formula	symmetry	case	functional	result	observed
Ga3AlN3P	R3m, rhombohedral	-	B3PW91	computed band gap 1.32 eV	-
LaCoIr	Imma	-	MACE-MPA-0 (machine-learned potential)	lowest optical phonon at the zone centre (negative if imaginary) 59.12 cm⁻¹	-
Au2InPd7Sn2 intermetallic	Cm, monoclinic	-	r2SCAN	density 12.32 g/cm³; mean distance to the nearest neighbour 2.758 Å; lattice constant a 6.018 Å; lattice constant b 9.142 Å; lattice constant c 7.457 Å; β of the conventional cell 101.6 °	-
hafnium vanadium oxide (HfV3O6)	R-3, rhombohedral	-	PET-OMat-S (machine-learned potential)	volume 13.3 Å³/atom	-
C10H16N2O8Pd	P1, triclinic	-	LDA	computed band gap 2.44 eV	-
TeAsI	P21/m, monoclinic	-	r2SCAN+D3(BJ)	hole mass (harmonic mean over directions) 0.652 m_e	-
carbon dioxide phase I	-	-	HSE06+D3	computed band gap 8.56 eV	-
Zn3SSeTe	Imm2	-	PBEsol	electron effective mass 0.11 m_e	-
Mg3Pt2In2 intermetallic	R-3m, rhombohedral	-	r2SCAN	lattice constant a 4.632 Å; lattice constant c 21.66 Å; density 8.574 g/cm³; mean distance to the nearest neighbour 2.714 Å	-
iron antimonide (Fe2Sb3)	R-3c, rhombohedral	-0.75% equibiaxial strain in (0001)	HSE06	density of states within about 0.2 eV of the Fermi level 0.285 states/eV per atom; spin polarisation near the Fermi level 20.31 %; largest spin moment on one atom 3.054 μB	-
Cd3Y3RhCuZn	P-62c, hexagonal	-	MACE-MPA-0 (machine-learned potential)	shear modulus (Hill average) 28.20 GPa; Young's modulus (Hill average) 74.65 GPa; elastic constant C11 103.9 GPa; elastic constant C12 45.95 GPa; elastic constant C13 62.73 GPa; elastic constant C33 84.36 GPa	-
MgCd5SeTe5	P3m1, trigonal	-	HSE06	electron effective mass 0.12 m_e	-
trinickel tetrasulfide (Ni3S4)	R-3m, rhombohedral	-	rev-vdW-DF2	formation energy -0.38 eV/atom	Ni3S4 (Fd-3m): formation enthalpy -301.11 kJ/mol (298 K)
Y2Pt2Ga3	C2/m	on the lattice of Y2Ni2Ga3	r2SCAN	mean distance to the nearest neighbour 2.615 Å; mean distance from the Pt site to its 10 nearest neighbours 2.753 Å	-
vanadium disulfide (VS2)	P-6m2, hexagonal	at the lattice parameters of MoS2	HSE06+D3(BJ)	magnetic moment 0.33 μB/atom	-
RuAu5 intermetallic	C2/m, monoclinic	-	N12	formation energy 0.21 eV/atom	-